Computed values

formula & space group & system & method & result \\
\hline
TiTa₅ & Cmmm & - & r2SCAN & size of the spin moment per titanium atom with spin-orbit interaction included 0.51 μ_B \\
NiPd₆Pt & P4/mmm & - & HSE06 & calculated E_gap 0.00 eV \\
Ca2Pt4Zn3Ga & P-4m2 & - & r2SCAN & DOS at E_F 0.33 per eV per atom \\
MgAgZnAl₂ & I4mm & - & r2SCAN & heat of formation 0.00 eV/atom \\
SrAu₄Zn & C2/m & - & r2SCAN & Zn quadrupolar coupling constant C_Q (absolute value) 7.19 MHz; highest ν_NQR(Zn) 1.98 MHz \\
Ba₂InAlO₅ & Imma & - & r2SCAN shifted to the HSE06 gap & long-wavelength limit of the optical refractive index n_∞ 1.90; electronic contribution to the dielectric constant 3.60; index of refraction n for 589 nm light 1.93; birefringence Δn at long wavelengths 0.030; Δn(589 nm) 0.032; Abbe no. 35 \\
La2Ir3ZnSb4 & P-4m2 & - & r2SCAN & wavelength of the reflectance dip 520 nm; R at the reflectance dip 41 % \\
MnScInSe₃ & P2₁/m & - & r2SCAN+rVV10 shifted to the HSE06 gap & calculated absorption edge offset above E_g 0.72 eV; threshold energy for direct absorption of 10 per micrometer 2.47 eV; optical absorption coefficient for vertical transitions at a wavelength of 589 nm 1.4 per μm; ideal solar conversion efficiency of a 0.5 micron thick PV cell without phonon-assisted absorption 12.8 % \\
Sc3Mo4 & I4/mmm & - & r2SCAN & color coordinate L* 79; color coordinate a* -1; CIELAB b* (+ yellow, − blue) 0.00; C* 1 \\
HfTaN₂ & Pbcm & - & r2SCAN & ω_p 3.89 eV; rms electron group velocity at E_F 4.82 ×10⁵ m/s; electrical resistivity times electron MFP 16.5 ×10⁻¹⁶ Ω m²; smallest intraband plasma frequency 1.82 eV; Drude plasma energy (maximum over directions) 5.41 eV; ρ_0λ along the best axis 8.80 ×10⁻¹⁶ Ω m² \\
Zr2AlN & P63/mmc & - & r2SCAN & heat of formation -1.20 eV/atom \\
Hf₂ZnSb₃ & P4̄m2 & - & r2SCAN & calculated energy gap including spin-orbit interaction 0.00 eV \\
CaP₃ & C2/m & - & r2SCAN & Fermi-level DOS projected onto Ca 3d orbitals (per eV per Ca atom) 0.004; Fermi-level DOS projected onto P 3p orbitals (per eV per P atom) 0.014 \\
Cu₃TeS₃Cl & R3m & - & HSE06 & calculated E_gap 1.91 eV \\
Sc5Ni4Cu & P4/mmm & - & r2SCAN & DOS at E_F 0.69 per eV per atom \\
ZnGa3Al12 & P4/mmm & - & r2SCAN & real permittivity ε′ at 633 nm -61; imaginary part of the dielectric function at 633 nm 33 \\
Y₅Rh₁₅B₄ & P4/mmm & - & r2SCAN & nearest-neighbour bond length d(Rh–B) 2.01 Å; Rh–Rh nearest-neighbor distance 2.76 Å; nearest-neighbour bond length d(Y–Rh) 2.87 Å \\
VNi₃Ga₂ & P4/mmm & - & r2SCAN & unscreened plasma energy of the conduction electrons 4.12 eV; minimum Drude plasma frequency over polarization directions 3.51 eV; lowest plasmon energy 15.21 eV; fraction of incident sunlight absorbed by an opaque specimen 43 %; T_vis of a 10 nm film 26 %; hyperbolic window width 0.00 eV \\
Mg₂Cu₃Ge₂ & C2/m & - & r2SCAN & absorption cross section per unit volume of a small sphere in water from 400 to 700 nm 14 μm²/μm³; absorption cross section per unit volume of a small sphere in water from 700 to 1350 nm 4.7 μm²/μm³ \\
MgIrGe & P4/nmm & Ir-193 Mossbauer data & r2SCAN & Ir isomer shift δ (vs. Ir metal) -0.52 mm/s \\
ScHf₂Fe₄Ge₄ & Immm & - & r2SCAN & per-atom electron population of the occupied Sc(3d) states 1.9; Sc 3d-band center vs. E_F (occupied states) -2.19 eV; per-atom electron population of the occupied Hf(5d) states 3.2; Hf 5d-band center vs. E_F (occupied states) -2.72 eV; per-atom electron population of the occupied Fe(3d) states 6.8; Fe 3d-band center vs. E_F (occupied states) -2.55 eV \\
Sr₂Mg₁₂Al₇ & P3̄ & - & r2SCAN & average QTAIM charge of Sr 1.17 e; average QTAIM charge of Mg 1.35 e; average QTAIM charge of Al -2.65 e \\
Ba₂CaAlSn₂ & Ibam & - & r2SCAN & volume per atom 35.0 Å^3/atom \\
Fe₅Co₃ & Imm2 & - & r2SCAN & magnetic moment per atom 2.41 μB per atom \\
Cs3CePm2S6 & C2/m & - & r2SCAN+rVV10 & nearest-neighbour bond length d(Pm–S) 2.85 Å; nearest-neighbour bond length d(Ce–S) 2.87 Å; nearest-neighbour bond length d(Cs–S) 3.48 Å \\
Ba₂MnS₃ & Cmcm & - & r2SCAN & average spin moment m_s per Mn site including the moments it induces 4.91 μ_B \\
Ta₄Mo₃Rh & Pmmm & - & r2SCAN & color coordinate L* 83; color coordinate a* -2; CIELAB b* (+ yellow, − blue) 7; C* 7 \\
AgNiRhF₆ & P4₂nm & - & r2SCAN+U & heat of formation -1.78 eV/atom \\
Ca₁₂P₅N₂ & C2/m & - & r2SCAN+rVV10 & V_zz at the N nucleus -0.92 ×10²¹ V/m²; (V_xx − V_yy)/V_zz at the N site 0.56; N quadrupolar coupling constant C_Q (absolute value) 0.457 MHz; highest ν_NQR(N) 0.407 MHz \\
NaPtPaSe3 & Cmcm & - & r2SCAN shifted to the HSE06 gap & calculated absorption edge offset above E_g 0.23 eV; threshold energy for direct absorption of 10 per micrometer 1.75 eV; optical absorption coefficient for vertical transitions at a wavelength of 589 nm 15 per μm; ideal solar conversion efficiency of a 0.5 micron thick PV cell without phonon-assisted absorption 26.6 % \\
NaV₅S₈ & Cm & - & r2SCAN & volume magnetization μ_0M 0.093 T \\
LaMgPd2Al & P4/nmm & - & r2SCAN & wavelength of the reflectance dip 410 nm; R at the reflectance dip 37 % \\